First-principles data

InBi₅ in Cmmm, No. 65
functional: r²SCAN+rVV10
electronic density of states N(E_F) with SO coupling: 0.56 per eV per atom